Q: What does GGA-PBE give for V_Ga⁰ in chalcopyrite AgGaS₂ (I4̄2d) (32-atom supercell, elemental reference states)?
A: The E_f is 4.3 eV.

Q: What does PBEsol+D3 give for a neutral Mg vacancy (site 1 of 2) in MgZn2O3 (Cm) (36-atom cell, from the pure elements) (remark: doubtful: it includes the strain energy of another functional's geometry)?
A: The E_f is 8.9 eV.

Q: What does SevenNet-l3i5+D3(BJ) (machine-learned potential) give for V_S⁰ (next to 2 Si and 1 Sn) in monoclinic SnSiS₂Se₂ (Pm) (24-atom supercell, elemental reference states)?
A: The E_f is 1.0 eV.

Q: What does SevenNet-l3i5+D3(BJ) (machine-learned potential) give for Fᵢ⁰ in cubic GaSc₃N₄ (P4̄3m) (32-atom supercell, elemental reference states)?
A: The E_f is -2.2 eV.

Q: What does GGA-PBEsol give for V_Cu⁰ in γ-CuI (32-atom supercell, Cu-rich conditions)?
A: The E_f is -0.5 eV.

Q: What does MACE-MPA-0+D3(BJ) (machine-learned potential) give for Tiᵢ⁰ in tetragonal Cu₂CdTiS₄ (I4̄2m) (32-atom supercell, elemental reference states)?
A: The E_f is -0.7 eV.

Q: What does LDA give for V_Bi⁰ in rhombohedral GeBi₂Te₄ (R3̄m) (28-atom supercell, elemental reference states) (remark: doubtful: it includes the strain energy of another functional's geometry)?
A: The E_f is 2.5 eV.

Q: What does SevenNet-0 (machine-learned potential) give for V_Si⁰ in tetragonal Co₂HfSi₂ (I4/mmm) (-1.5% biaxial strain in the (001) plane of the ordered structure, 25-atom supercell, referenced to the pure elements)?
A: The E_f is 2.8 eV.

Q: What does LDA give for V_Se⁰ in trigonal ZrSnS₃Se (P3m1) (24-atom supercell, elemental reference states) (remark: doubtful: it includes the strain energy of another functional's geometry)?
A: The E_f is 3.5 eV.

Task: estimate the GGA-PBEsol result for V_Te⁰ in rhombohedral SnGeSeTe (R3m) (28-atom supercell, elemental reference states) (remark: doubtful).
Answer: E_f 1.9 eV

Q: What does revTPSS give for Cuᵢ⁰ in rhombohedral Li₁₆Nb₂N₈O (R3̄) (27-atom supercell, elemental reference states) (remark: doubtful: it includes the strain energy of another functional's geometry)?
A: The E_f is 4.0 eV.

Task: estimate the MACE-MPA-0 (machine-learned potential) result for Hᵢ⁰ in rock-salt TaC (Fm3̄m) (32-atom supercell, C-rich conditions).
Answer: E_f 1.7 eV

Q: What does GGA-PBEsol give for V_C⁰ in trigonal Ti₂NbCN₂ (P3m1) (24-atom supercell, elemental reference states)?
A: The E_f is 1.0 eV.

Q: What does RPBE give for V_Al⁰ in tetragonal Al₂PAs (P4̄m2) (32-atom supercell, elemental reference states) (remark: doubtful: it includes the strain energy of another functional's geometry)?
A: The E_f is 4.2 eV.

Task: estimate the r²SCAN result for Al_Ti⁰ (site 2 of 3) in monoclinic Ti₃Co₄Al₅ (Pm) (24-atom supercell, elemental reference states).
Answer: E_f 0.7 eV

Q: What does GGA-PBE give for V_O⁰ (site 4 of 8) in monoclinic HfZr₂TiO₈ (Pm) (24-atom supercell, elemental reference states)?
A: The E_f is 4.4 eV.